Simulation summary

According to HISS, oxygen vacancy (V_O) in amorphous InGaZnO₄ quenched at 270 K/ps (168-atom supercell, sample 2, E_F at the CBM, referenced to ½O₂) (remark: a learned potential made the glass; not checked against measurements) has a minimum formation energy among the sites for charge 0 of 2.95 eV.